Calculations on a free-standing (111) slab of polar orthorhombic (Pca21) HfO2 with 8 cation layers (polar axis c, with 1 × (F⁻ added on the positive face and O replaced by F on the negative face) per 45 Å² cell) with r2SCAN on r2SCAN+rVV10 geometries (remark: not checked against measurements) yield a surface energy (mean of both faces, relative to the crystal and free HF and H2O at 0 K) of 0.88 J/m2, an energy relative to the bulk monoclinic (P21/c) phase and free HF and H2O at 0 K of 215.8 meV per cation, an energy of the crystal that it was cut from relative to the bulk monoclinic (P21/c) phase of 61.7 meV per cation, an energy change from the bare film (per pair of charges put on the faces, taking up HF and giving off H2O, negative if favorable) of -4.095 eV and a vacuum level at the polarization's positive face minus that at its negative face of 0.86 eV.
Calculations on a free-standing (001) slab of polar orthorhombic (Pca21) ZrO2 with 6 cation layers (polar axis c, with 1 × (NH2⁻ added on the positive face and H⁺ added on the negative face) per 27 Å² cell) with one-shot HSE06 on r2SCAN+rVV10 orbitals and geometries (remark: not checked against measurements) yield a surface energy (mean of both faces, relative to the crystal and free NH3 at 0 K) of 1.33 J/m2, an energy relative to the bulk monoclinic (P21/c) phase and free NH3 at 0 K of 432.2 meV per cation and an energy of the crystal that it was cut from relative to the bulk monoclinic (P21/c) phase of 62.4 meV per cation.
Calculations on the (111) face of titanium disilicide (TiSi2) [#70] (outer planes as cut: Si/Si/Si/Ti at depths of 0.0/0.3/1.2/1.5 Å, axes: 4.8 × 8.3 × 8.5 Å) with optB88-vdW//rev-vdW-DF2 (remark: not checked against measurements; in this method the crystal is unstable against its neighbouring phases) yield a surface energy (at mid-range chemical potentials) of 1.88 J/m2.
With r2SCAN+rVV10, we obtain for an unsupported ultrathin film of rutile-phase TiO2 (P42/mnm) consisting of 6 cation planes parallel to (110) (bare) (remark: not checked against measurements) a surface energy (mean of both faces) of 0.87 J/m2 and a magnitude of the difference between its faces' vacuum levels of 0.00 eV.